Q: What does MS-B86bl give for tetragonal Ca₂YAg (space group P4mm, No. 99)?
A: The density of states N(E) averaged over approximately EF ± 0.4 eV is 1.012 states/eV per atom.

Task: estimate the DFT (LDA) result for a neutral C antisite on the Ni site (CNi) in tetragonal ScCo₂NiC (space group P4/mmm, No. 123) (supercell size: 30 atoms).
Answer: density of states N(E) averaged over approximately EF ± 0.4 eV 0.647 states/eV per atom

Q: What does r2SCAN+SOC give for Hg substituting for In (site 3 of 5) in In5N3P2 (space group Cm) (1 in 15)?
A: The density of states N(E) averaged over approximately EF ± 0.4 eV is 0.119 states/eV per atom.

Task: estimate the r2SCAN-L result for Ba replacing Cs (Ba_Cs) in triclinic CsVS₃ (space group P1̄, No. 2) (dopant: Ba, 25%).
Answer: density of states N(E) averaged over approximately EF ± 0.4 eV 0.300 states/eV per atom, near-EF spin polarization 5.61 %, net μ_spin per cell 2.999 μ_B and maximum spin magnetic moment on a single atom 0.949 μ_B

Q: What does DFT-r2SCAN give for a neutral Mg vacancy (VMg) in MgCu4Sn-type MgPrNi₄ (supercell size: 24 atoms) (remark: doubtful: the cells may be in different spin or electronic states, so their differences needn't come from the stated change)?
A: The density of states N(E) averaged over approximately EF ± 0.4 eV is 1.095 states/eV per atom and the near-EF spin polarization is 57.42 %.

Task: estimate the DFT (LDA) result for orthorhombic Sc₄BiSe₃ (space group Pmmm, No. 47).
Answer: density of states N(E) averaged over approximately EF ± 0.4 eV 0.608 states/eV per atom

Task: estimate the r2SCAN-L result for a neutral Ga vacancy (VGa) in tetragonal LaIr₂Ga₂ (space group I4/mmm, No. 139) (supercell size: 25 atoms).
Answer: density of states N(E) averaged over approximately EF ± 0.4 eV 0.528 states/eV per atom

Task: estimate the r2SCAN+SOC result for Al replacing Ti (AlTi) in trigonal TiSi₂ (titanium disilicide) (space group P3₂12, No. 153) (1 of 9 replaced) (remark: doubtful: the average over energy may be far from the value at the Fermi level itself, and can even change the other way).
Answer: density of states N(E) averaged over approximately EF ± 0.4 eV 0.372 states/eV per atom

Q: What does DFT-PBEsol give for trigonal Mg₃IrCu₂ (space group P3̄m1, No. 164)?
A: The density of states N(E) averaged over approximately EF ± 0.4 eV is 0.317 states/eV per atom.

Task: estimate the DFT (LDA) result for a neutral Mg-on-Mo antisite in MgMo2Si2 (space group P4/mbm) (30-atom cell).
Answer: density of states N(E) averaged over approximately EF ± 0.4 eV 0.295 states/eV per atom

Task: estimate the DFT-PBEsol result for tetragonal Mg₂NbRh₄In (space group P4/mmm, No. 123).
Answer: density of states N(E) averaged over approximately EF ± 0.4 eV 0.331 states/eV per atom

Task: estimate the r2SCAN+D3(BJ) result for In substituting for Ti in ZrTiTe4 (space group P2/m) (1 in 4).
Answer: density of states N(E) averaged over approximately EF ± 0.4 eV 0.315 states/eV per atom

Q: What does rSCAN give for trigonal Mg₂B (space group P3̄m1, No. 164)?
A: The density of states N(E) averaged over approximately EF ± 0.4 eV is 0.268 states/eV per atom.

Task: estimate the DFT-r2SCAN result for Ti substituting for Ta (site 2 of 3) in TaSe2 (space group P-6m2) (1 in 16) (remark: doubtful: the cells may differ in a second way, such as a distortion that only some of them made, so their differences needn't come from the stated change).
Answer: density of states N(E) averaged over approximately EF ± 0.4 eV 0.557 states/eV per atom

Q: What does DFT-PBEsol give for a neutral In vacancy (VIn) in trigonal Hf₃Rh₂In₃ (space group P31m, No. 157) (supercell size: 48 atoms)?
A: The density of states N(E) averaged over approximately EF ± 0.4 eV is 0.496 states/eV per atom.

Task: estimate the SOGGA result for tetragonal Pt₆CuSb (space group P4/mmm, No. 123).
Answer: density of states N(E) averaged over approximately EF ± 0.4 eV 0.752 states/eV per atom

Task: estimate the DFT-HSE06 result for Ni replacing Cu (NiCu) in hexagonal Cu₃Sn (space group P6₃/mmc, No. 194) (1 of 18 replaced).
Answer: density of states N(E) averaged over approximately EF ± 0.4 eV 0.234 states/eV per atom

Q: What does r2SCAN+SOC give for a neutral Bi vacancy in Pd9CuBi2 (space group P4/mmm) (24-atom cell)?
A: The density of states N(E) averaged over approximately EF ± 0.4 eV is 0.837 states/eV per atom.

Q: What does DFT-r2SCAN give for cubic MgRhPdGa (space group F4̄3m, No. 216)?
A: The density of states N(E) averaged over approximately EF ± 0.4 eV is 0.371 states/eV per atom.

Task: estimate the DFT-PBEsol result for a neutral Zn-on-Ge antisite in Ag2ZnGeTe4 (space group I-42m) (32-atom cell).
Answer: density of states N(E) averaged over approximately EF ± 0.4 eV 0.344 states/eV per atom

Q: What does DFT-HSE06 give for Li replacing Ag (LiAg) (next to 8 Ag and 4 Ga) in tetragonal ordered Ag₃Ga₀.₅Al₀.₅ (space group P4/mmm, No. 123) (1 of 24 replaced)?
A: The density of states N(E) averaged over approximately EF ± 0.4 eV is 0.257 states/eV per atom.

Q: What does DFT-HSE06 give for Cd replacing Al (CdAl) (site 1 of 2) in tetragonal CuAl₃ (space group I4/mmm, No. 139) (1 of 24 replaced)?
A: The density of states N(E) averaged over approximately EF ± 0.4 eV is 0.315 states/eV per atom.

Task: estimate the HSE03 result for a neutral Sb-on-Nb antisite (site 2 of 5) in TaNb12Sb3 (space group Pmmm) (32-atom cell) (remark: doubtful: the average over energy may be far from the value at the Fermi level itself, and can even change the other way).
Answer: density of states N(E) averaged over approximately EF ± 0.4 eV 0.576 states/eV per atom

Task: estimate the PBEsol+SOC result for PuO2 (space group Fm-3m) (remark: doubtful).
Answer: density of states N(E) averaged over approximately EF ± 0.4 eV 1.041 states/eV per atom